| Crystal | Symmetry | System | Functional | Work function φ [eV] |
|---|---|---|---|---|
| In3Se2S2 | C2/m | (110) surface, 3.7 Å film | PBEsol+D3(BJ) | 5.28 |
| Th2NBiO(100) slab | I-4m2, No. 119 | slab thickness = 8.1 Å | PBEsol | 2.94 |